Simulation summary

crystal	system	functional	remark	mean Bader charge before the modification (lifted surface Al bonded to 4 F of the added atoms) [e]	mean Bader charge after the modification (lifted surface Al bonded to 4 F of the added atoms) [e]
F-substituted α-Al2O3(1-102) (initially bare, 6.6 O replaced per nm², 2 F per replaced O)	1.22 nm² cell	r2SCAN+rVV10	a rebuilt layer, which a real surface needn't reach	2.58	2.62